crystal; case; method; remark; segregation energy from a substitutional site in bulk Mo (negative if bound) [eV]
F at the Σ11 symmetric tilt grain boundary of bcc Mo with boundary plane (113) and tilt axis [1-10]; ground-state interstitial site, Γ = 1/0.99 atoms/nm²; r2SCAN; this method missed its lab check; -2.75